Task: estimate the r2SCAN + T-matrix result for Pb on Ge's site in zinc-blende GeSi (space group F-43m) (ordered model, neutral) (remark: not checked against measurements; the real, disordered material conducts heat much less well).
Answer: lowest resonant phonon-scattering frequency (sharp or broad, from the scattering phase shifts) 1.9 THz

Q: What does PBEsol (partly with r2SCAN force constants) + T-matrix give for the Pt_i defect in GaAs (neutral) (remark: not checked against measurements; rough, as an atom is too loosely held to be harmonic)?
A: The lowest resonant phonon-scattering frequency (sharp or broad, from the scattering phase shifts) is 0.63 THz.

Task: estimate the r2SCAN + T-matrix result for the N_i defect in 3C-SiC (neutral, 1 unpaired electron) (remark: not checked against measurements; leaves out scattering by the defect's spin or reorientation).
Answer: lowest resonant phonon-scattering frequency (sharp or broad, from the scattering phase shifts) 4.9 THz

Q: What does r2SCAN + T-matrix give for the Er_Ga defect in GaN (neutral) (remark: not checked against measurements)?
A: The lowest resonant phonon-scattering frequency (sharp or broad, from the scattering phase shifts) is 2.6 THz.

Task: estimate the r2SCAN + T-matrix result for the Au_Al defect in AlN (charge +1, 3 unpaired electrons) (remark: not checked against measurements; the defect's scattering is probably a little low; a charged defect's resonance can depend on the cell's size; leaves out scattering by the defect's spin or reorientation).
Answer: lowest resonant phonon-scattering frequency (sharp or broad, from the scattering phase shifts) 2.4 THz

Q: What does PBEsol (partly with r2SCAN force constants) + T-matrix give for the Zn_Ga defect in corundum-type Ga2O3 (charge -1) (remark: not checked against measurements; the defect's scattering is probably a little low; a charged defect's resonance can depend on the cell's size)?
A: The lowest resonant phonon-scattering frequency (sharp or broad, from the scattering phase shifts) is 3.9 THz.

Q: What does PBEsol (partly with r2SCAN force constants) + T-matrix give for the P_Te defect in ZnTe (charge -1) (remark: not checked against measurements; the defect's scattering is probably a little low; a charged defect's resonance can depend on the cell's size)?
A: The lowest resonant phonon-scattering frequency (sharp or broad, from the scattering phase shifts) is 2.3 THz.

Q: What does r2SCAN + T-matrix give for Ti on Zn's site in ZnInGaO4 (space group R3m) (ordered model, charge +2) (remark: not checked against measurements; the defect's scattering is probably a little low; a charged defect's resonance can depend on the cell's size; the real, disordered material conducts heat much less well)?
A: The lowest resonant phonon-scattering frequency (sharp or broad, from the scattering phase shifts) is 2.5 THz.

Task: estimate the HSE06 (partly with r2SCAN force constants) + T-matrix result for Fe on In's site in bixbyite In2O3 (space group Ia-3) (S6-symmetric In site, charge +2, 3 unpaired electrons) (remark: not checked against measurements; the defect's scattering is probably a little low; a charged defect's resonance can depend on the cell's size; leaves out scattering by the defect's spin or reorientation; the change in the bonds probably reaches beyond the atoms calculated).
Answer: lowest resonant phonon-scattering frequency (sharp or broad, from the scattering phase shifts) 4.0 THz

Task: estimate the r2SCAN + T-matrix result for the Er_Si defect in Si (charge +1, Er relaxed off the site) (remark: not checked against measurements; rough, as its electronic state depends on the k-points; sensitive to a small gap between the defect's levels).
Answer: lowest resonant phonon-scattering frequency (sharp or broad, from the scattering phase shifts) 1.3 THz

Q: What does r2SCAN + T-matrix give for the Fe_i defect in sapphire (Al2O3) (charge +3, 1 unpaired electron) (remark: not checked against measurements; the defect's scattering is probably a little low; a charged defect's resonance can depend on the cell's size; leaves out scattering by the defect's spin or reorientation)?
A: The lowest resonant phonon-scattering frequency (sharp or broad, from the scattering phase shifts) is 6.2 THz.

Q: What does PBEsol (partly with r2SCAN force constants) + T-matrix give for the F_As defect in InAs (charge +2, F relaxed off the site) (remark: not checked against measurements; the defect's scattering is probably a little low; a charged defect's resonance can depend on the cell's size; the host's gap nearly or wholly closes in this functional; rough, as a distortion around the defect is nearly unstable)?
A: The lowest resonant phonon-scattering frequency (sharp or broad, from the scattering phase shifts) is 1.2 THz.

Task: estimate the PBEsol (partly with r2SCAN force constants) + T-matrix result for the Nb_C defect in C (space group #227) (charge -1, 2 unpaired electrons) (remark: not checked against measurements; leaves out scattering by the defect's spin or reorientation; from a small supercell, whose images affect the defect strongly).
Answer: lowest resonant phonon-scattering frequency (sharp or broad, from the scattering phase shifts) 4.7 THz

Q: What does PBEsol (partly with r2SCAN force constants) + T-matrix give for Si on Sb's site in AlSb (space group F-43m) (charge -1) (remark: not checked against measurements; the defect's scattering is probably a little low; a charged defect's resonance can depend on the cell's size)?
A: The lowest resonant phonon-scattering frequency (sharp or broad, from the scattering phase shifts) is 2.8 THz.

Task: estimate the HSE06 (partly with r2SCAN force constants) + T-matrix result for the Ru_B defect in BN (space group #216) (charge +1) (remark: not checked against measurements; the defect's scattering is probably a little low; a charged defect's resonance can depend on the cell's size; from a small supercell, whose images affect the defect strongly).
Answer: lowest resonant phonon-scattering frequency (sharp or broad, from the scattering phase shifts) 5.1 THz

Q: What does HSE06 (partly with r2SCAN force constants) + T-matrix give for the C_Al defect in AlAs (charge +1) (remark: not checked against measurements; the defect's scattering is probably a little low; a charged defect's resonance can depend on the cell's size)?
A: The lowest resonant phonon-scattering frequency (sharp or broad, from the scattering phase shifts) is 4.5 THz.

Q: What does r2SCAN + T-matrix give for the Si vacancy in beta-Si3N4 (space group #176) (charge -4) (remark: not checked against measurements; the defect's scattering is probably a little low; a charged defect's resonance can depend on the cell's size; this method makes the pure crystal's conductivity far too high; a lower structure may have been missed; this charge state may not be the stable one)?
A: The lowest resonant phonon-scattering frequency (sharp or broad, from the scattering phase shifts) is 5.2 THz.

Q: What does HSE06 (partly with r2SCAN force constants) + T-matrix give for the Se_O defect in MgO (neutral) (remark: not checked against measurements)?
A: The lowest resonant phonon-scattering frequency (sharp or broad, from the scattering phase shifts) is 5.1 THz.

Q: What does HSE06 (partly with r2SCAN force constants) + T-matrix give for the In_Sn defect in tetragonal rutile SnO2 (charge -1) (remark: not checked against measurements; the defect's scattering is probably a little low; a charged defect's resonance can depend on the cell's size)?
A: The lowest resonant phonon-scattering frequency (sharp or broad, from the scattering phase shifts) is 7.2 THz.

Q: What does PBEsol (partly with r2SCAN force constants) + T-matrix give for interstitial Au in zinc-blende InP (space group F-43m) (charge +1) (remark: not checked against measurements; the defect's scattering is probably a little low; a charged defect's resonance can depend on the cell's size; rough, as an atom is too loosely held to be harmonic)?
A: The lowest resonant phonon-scattering frequency (sharp or broad, from the scattering phase shifts) is 0.78 THz.